First-principles data

rev-vdW-DF2//r2SCAN+rVV10 gives the etch step PF3(g) → F (on 1 Ga) + PF2 (on 1 Ga and 1 N), with the surface's Ga-N formed, and Ga-N parted (PF3 breaking its P-F bond) on bare GaN(10-10) (0.99 nm² cell) (remark: not checked against measurements; the adsorbed state is a chemically bound adduct; the path starts from an adduct) a pre-reaction adsorption energy (negative = favorable) of -0.49 eV.
PBE0-D3(BJ) on r2SCAN+rVV10 geometries predicts that the reaction Ta-O + HCl → Ta-Cl + H-O of one molecule with one Ta-O bond in amorphous Ta2O5 (mean over 3 typical bonds) (remark: the same calculation in r2SCAN+rVV10 missed its lab check on reaction energies; a learned potential made the glass; the search is unsure in glasses with a metal; many such bonds gave no path; at some sites the attacked bond doesn't fully break) has an energy of reaction from the separated gas molecule and glass, negative when energetically favored of 1.05 eV.